DFT results

LuO₂ in No. 2, at the lattice parameters of YO₂ | PET-OMAD-S (machine-learned potential) | lowest zone-centre optic mode frequency (negative when imaginary) -33.85 1/cm
In3PAs2 in Cmc21 | GFN1-xTB (tight binding) | lowest zone-centre optic mode frequency (negative when imaginary) 25.39 1/cm
TaZrCrRu in No. 99 | DFT-HSE06 | lowest zone-centre optic mode frequency (negative when imaginary) 123.1 1/cm
Ti₄Mo₃Cu in No. 47 | MACE-MPA-0 (machine-learned potential) | lowest zone-centre optic mode frequency (negative when imaginary) 83.07 1/cm
Na₃TeF in No. 221, biaxially strained by -1.6% in the (001) plane | MACE-MPA-0 (machine-learned potential) | lowest zone-centre optic mode frequency (negative when imaginary) 112.5 1/cm
BaAgZn₂Ga in No. 44, pressure: 2 GPa | DFT-r2SCAN | lowest zone-centre optic mode frequency (negative when imaginary) 42.01 1/cm
indium monochloride in No. 63, biaxially strained by +1.5% in the (001) plane | DFT-r2SCAN | lowest zone-centre optic mode frequency (negative when imaginary) 20.61 1/cm | one-third of the trace of the high-frequency dielectric tensor 5.726 | long-wavelength index of refraction (isotropic average) 2.393
Ga₃Ge in No. 225 | DFT-PBEsol | lowest zone-centre optic mode frequency (negative when imaginary) 92.65 1/cm
MgAg₂TiS₄ in No. 121 | DFT-r2SCAN | lowest zone-centre optic mode frequency (negative when imaginary) 48.34 1/cm | one-third of the trace of the high-frequency dielectric tensor 6.595 | long-wavelength index of refraction (isotropic average) 2.568
PdNi₂InSb in No. 156 | MACE-MPA-0 (machine-learned potential) | lowest zone-centre optic mode frequency (negative when imaginary) 73.09 1/cm
rhombohedral BaTiO3 in R3m | DFT-PBEsol | lowest zone-centre optic mode frequency (negative when imaginary) 163.3 1/cm
VTiCN in No. 160, pressure: 5 GPa | SevenNet-l3i5 (machine-learned potential) | lowest zone-centre optic mode frequency (negative when imaginary) 139.5 1/cm
D022 TaNi₃, biaxially strained by +2.4% in the (100) plane | DFT-r2SCAN | lowest zone-centre optic mode frequency (negative when imaginary) 153.3 1/cm
α-WSnO₄, biaxially strained by +1% in the (001) plane | DFT-r2SCAN | lowest zone-centre optic mode frequency (negative when imaginary) -28.76 1/cm
TlGa₄AlP₆ in No. 156 | PET-OMat-S (machine-learned potential) | lowest zone-centre optic mode frequency (negative when imaginary) 33.67 1/cm
SrGeNb₂O₈ in No. 12, biaxially strained by -1% in the (001) plane | PET-OMAD-S (machine-learned potential) | lowest zone-centre optic mode frequency (negative when imaginary) 55.20 1/cm
In2SnBi2 in C2/m | DFT-HSE06 | lowest zone-centre optic mode frequency (negative when imaginary) 21.90 1/cm
RbAu3Te2 in P-3m1 | DFT-PBEsol | lowest zone-centre optic mode frequency (negative when imaginary) 18.16 1/cm | one-third of the trace of the high-frequency dielectric tensor 8.166 | long-wavelength index of refraction (isotropic average) 2.858
AlGa₃TiO₈ in No. 8, pressure: 15 GPa | DFT-PBEsol | lowest zone-centre optic mode frequency (negative when imaginary) 55.50 1/cm | one-third of the trace of the high-frequency dielectric tensor 4.340 | long-wavelength index of refraction (isotropic average) 2.083
GaAlIn₂SbAs₃ in No. 25 | PET-OMAD-S (machine-learned potential) | lowest zone-centre optic mode frequency (negative when imaginary) 48.94 1/cm
Al₂Tl₂SSe₃ in No. 156 | DFT-r2SCAN | lowest zone-centre optic mode frequency (negative when imaginary) 30.92 1/cm
SrNi2Si2 in I4/mmm, -3.6% biaxial strain in the (001) plane, other dimensions held | MACE-MPA-0 (machine-learned potential) | lowest zone-centre optic mode frequency (negative when imaginary) 127.0 1/cm
Ta3NbCo4Ge4 in P-43m, +1% uniaxial strain along [110] | MACE-MPA-0+D3(BJ) (machine-learned potential) | lowest zone-centre optic mode frequency (negative when imaginary) 101.0 1/cm
Ga₄P₃Sb in No. 38 | GFN1-xTB (tight binding) | lowest zone-centre optic mode frequency (negative when imaginary) 35.78 1/cm
MgCu2GeTe4 in I-42m, +1.5% biaxial strain in the (001) plane | MACE-MPA-0 (machine-learned potential) | lowest zone-centre optic mode frequency (negative when imaginary) 48.15 1/cm
B20 nickel monosilicide, biaxially strained by -2% in the (001) plane | DFT-PBEsol | lowest zone-centre optic mode frequency (negative when imaginary) 91.84 1/cm
CdHe₂HfF₆ in No. 225, at the lattice parameters of CdHe₂TiF₆ | DFT-PBEsol | lowest zone-centre optic mode frequency (negative when imaginary) -96.84 1/cm | one-third of the trace of the high-frequency dielectric tensor 2.173 | long-wavelength index of refraction (isotropic average) 1.474 | double refraction (n_e − n_o) 0.000
Zr₂TaVN₄ in No. 156 | DFT-PBEsol | lowest zone-centre optic mode frequency (negative when imaginary) 80.57 1/cm | phonon-limited basal-plane resistivity at 300 K 72.91 μΩ cm | e-ph resistivity at 300 K (I ∥ c) 53.81 μΩ cm | electron-phonon coupling parameter 0.696 | electron MFP at 300 K 2.856 nm
GaAl₆Sb₇ in No. 160 | PET-OMat-S (machine-learned potential) | lowest zone-centre optic mode frequency (negative when imaginary) 27.78 1/cm | κ_l,avg (300 K) 26.18 W m-1 K-1 | κ_ph(300 K) perpendicular to the c axis 27.76 W m-1 K-1 | phonon thermal conductivity along the c-axis at 300 K 23.02 W m-1 K-1 | lattice thermal conductivity (κ_xx + κ_yy + κ_zz)/3 at 300 K with one isotope per element 26.62 W m-1 K-1
Al₆P₂AsSb₃ in No. 156, biaxially strained by -1.5% in the (112̄0) plane | DFT-r2SCAN | lowest zone-centre optic mode frequency (negative when imaginary) 36.62 1/cm
CeSnO₄ in No. 123, biaxially strained by -4.5% in the (001) plane | rev-vdW-DF2 | lowest zone-centre optic mode frequency (negative when imaginary) -304.9 1/cm
InAlP₂ in No. 115, pressure: 1 GPa | SevenNet-0 (machine-learned potential) | lowest zone-centre optic mode frequency (negative when imaginary) 58.55 1/cm